Crystal	Space group	System	observed	Theory	EA [eV]
niobium(III) nitride(110) surface	I4_1md	7.2 Å film	-	PBEsol	2.77
rutile titanium(IV) oxide(100) surface	P4_2/mnm	9.2 Å film	TiO2 (rutile, P42/mnm): electron affinity = 4 eV (single crystal, derived from Au barrier height, assuming effective mass 9 m0, Au Schottky barrier)	PBEsol	5.31
wurtzite mercury(II) selenide(10-10) surface	-	11.3 Å film	-	PBEsol	4.99
rh-diindium trioxide(0001) surface	-	9.8 Å film	In2O3 (Ia-3): electron affinity = 4.5 eV	r2SCAN	4.90